Computed values

Rb₃MgH₅ (space group I4/mcm), mobile holes (h⁺) by HSE06 with spin–orbit coupling -> S (900 K, doping 1e+18 cm⁻³) 673 μV/K, S (900 K, doping 1e+19 cm⁻³) 475 μV/K, S (900 K, doping 1e+20 cm⁻³) 280 μV/K, S (900 K, doping 1e+21 cm⁻³) 106 μV/K
NaBrO₂·3H₂O (space group P1̄), mobile holes (h⁺) by HSE06 with spin–orbit coupling (remark: The holes are so heavy that they may hop rather than move in bands, which the calculation assumes) -> S (900 K, doping 1e+18 cm⁻³) 770 μV/K, S (900 K, doping 1e+19 cm⁻³) 572 μV/K, S (900 K, doping 1e+20 cm⁻³) 373 μV/K, S (900 K, doping 1e+21 cm⁻³) 174 μV/K
PdB₂O₄ (space group I4̄2d), mobile holes (h⁺) by r2SCAN with spin–orbit coupling (remark: The undoped crystal's own electrons and holes change the coefficient by 10 μV/K or more up to 10¹⁹ per cm³ at 900 K, and the second set's often at heavier doping and lower temperature too. Those values hang on the gap, and on giving electrons and holes the same relaxation time. r2SCAN usually makes a gap too narrow. HSE06 gives these bands a gap of 2.92 eV) -> S (900 K, doping 1e+18 cm⁻³) 114 μV/K, S (900 K, doping 1e+19 cm⁻³) 574 μV/K, S (900 K, doping 1e+20 cm⁻³) 390 μV/K, S (900 K, doping 1e+21 cm⁻³) 192 μV/K
SrCaMg₂Sn₂ (space group P3m1), mobile holes (h⁺) by r2SCAN with spin–orbit coupling (remark: The undoped crystal's own electrons and holes change the coefficient by 10 μV/K or more up to 10²⁰ per cm³ at 300 K, up to 10²⁰ at 600 K and up to 10²⁰ at 900 K, and the second set's often at heavier doping and lower temperature too. Those values, of which some even have their sign reversed, hang on the overlap, and on giving electrons and holes the same relaxation time. r2SCAN can close a real gap. HSE06 gives these bands no gap) -> S (900 K, doping 1e+18 cm⁻³) -50 μV/K, S (900 K, doping 1e+19 cm⁻³) -49 μV/K, S (900 K, doping 1e+20 cm⁻³) -37 μV/K, S (900 K, doping 1e+21 cm⁻³) 55 μV/K
β-MgAgSb (space group P4/nmm), conduction electrons by r2SCAN with spin–orbit coupling (remark: The undoped crystal's own electrons and holes change the coefficient by 10 μV/K or more up to 10²¹ per cm³ at 300 K, up to 10²¹ at 600 K and up to 10²¹ at 900 K, and the second set's often at heavier doping and lower temperature too. Those values, of which some even have their sign reversed, hang on the overlap, and on giving electrons and holes the same relaxation time. r2SCAN can close a real gap. HSE06 gives these bands no gap) -> S (900 K, doping 1e+18 cm⁻³) 15 μV/K, S (900 K, doping 1e+19 cm⁻³) 15 μV/K, S (900 K, doping 1e+20 cm⁻³) 12 μV/K, S (900 K, doping 1e+21 cm⁻³) -29 μV/K
vacancy-ordered double perovskite Cs₂PtI₆, conduction electrons by HSE06 with spin–orbit coupling -> S (900 K, doping 1e+18 cm⁻³) -559 μV/K, S (900 K, doping 1e+19 cm⁻³) -407 μV/K, S (900 K, doping 1e+20 cm⁻³) -217 μV/K, S (900 K, doping 1e+21 cm⁻³) -62 μV/K
Rb₂ZnI₄ (space group P2₁/m), conduction electrons by r2SCAN with spin–orbit coupling -> S (900 K, doping 1e+18 cm⁻³) -603 μV/K, S (900 K, doping 1e+19 cm⁻³) -406 μV/K, S (900 K, doping 1e+20 cm⁻³) -218 μV/K, S (900 K, doping 1e+21 cm⁻³) -56 μV/K
BaCuScS₃ (space group Cmcm), mobile holes (h⁺) by HSE06 with spin–orbit coupling -> S (900 K, doping 1e+18 cm⁻³) 675 μV/K, S (900 K, doping 1e+19 cm⁻³) 477 μV/K, S (900 K, doping 1e+20 cm⁻³) 287 μV/K, S (900 K, doping 1e+21 cm⁻³) 125 μV/K
zinc-blende BeO, mobile holes (h⁺) by HSE06 with spin–orbit coupling -> S (900 K, doping 1e+18 cm⁻³) 831 μV/K, S (900 K, doping 1e+19 cm⁻³) 633 μV/K, S (900 K, doping 1e+20 cm⁻³) 435 μV/K, S (900 K, doping 1e+21 cm⁻³) 242 μV/K
TaO₂ (space group I4₁/a), conduction electrons by HSE06 with spin–orbit coupling -> S (900 K, doping 1e+18 cm⁻³) -753 μV/K, S (900 K, doping 1e+19 cm⁻³) -591 μV/K, S (900 K, doping 1e+20 cm⁻³) -393 μV/K, S (900 K, doping 1e+21 cm⁻³) -199 μV/K
spinel CuInSnS₄ (space group Imma), conduction electrons by r2SCAN with spin–orbit coupling (remark: The undoped crystal's own electrons and holes change the coefficient by 10 μV/K or more up to 10¹⁸ per cm³ at 600 K and up to 10¹⁹ at 900 K, and the second set's often at heavier doping and lower temperature too. Those values hang on the gap, and on giving electrons and holes the same relaxation time. r2SCAN usually makes a gap too narrow. HSE06 gives these bands a gap of 1.32 eV) -> S (900 K, doping 1e+18 cm⁻³) -283 μV/K, S (900 K, doping 1e+19 cm⁻³) -369 μV/K, S (900 K, doping 1e+20 cm⁻³) -232 μV/K, S (900 K, doping 1e+21 cm⁻³) -77 μV/K
MgSc₂HfS₆ (space group R3), mobile holes (h⁺) by HSE06 with spin–orbit coupling -> S (900 K, doping 1e+18 cm⁻³) 687 μV/K, S (900 K, doping 1e+19 cm⁻³) 490 μV/K, S (900 K, doping 1e+20 cm⁻³) 300 μV/K, S (900 K, doping 1e+21 cm⁻³) 145 μV/K
hexagonal GaP, mobile holes (h⁺) by HSE06 with spin–orbit coupling -> S (900 K, doping 1e+18 cm⁻³) 638 μV/K, S (900 K, doping 1e+19 cm⁻³) 440 μV/K, S (900 K, doping 1e+20 cm⁻³) 250 μV/K, S (900 K, doping 1e+21 cm⁻³) 102 μV/K
half-Heusler HfIrSb (space group F4̄3m), mobile holes (h⁺) by HSE06 with spin–orbit coupling -> S (900 K, doping 1e+18 cm⁻³) 646 μV/K, S (900 K, doping 1e+19 cm⁻³) 449 μV/K, S (900 K, doping 1e+20 cm⁻³) 259 μV/K, S (900 K, doping 1e+21 cm⁻³) 116 μV/K
BaHfV₂O₈ (space group P3̄m1), conduction electrons by HSE06 with spin–orbit coupling -> S (900 K, doping 1e+18 cm⁻³) -739 μV/K, S (900 K, doping 1e+19 cm⁻³) -541 μV/K, S (900 K, doping 1e+20 cm⁻³) -345 μV/K, S (900 K, doping 1e+21 cm⁻³) -166 μV/K
CsBO₂ (space group R3̄c), conduction electrons by r2SCAN with spin–orbit coupling -> S (900 K, doping 1e+18 cm⁻³) -557 μV/K, S (900 K, doping 1e+19 cm⁻³) -360 μV/K, S (900 K, doping 1e+20 cm⁻³) -175 μV/K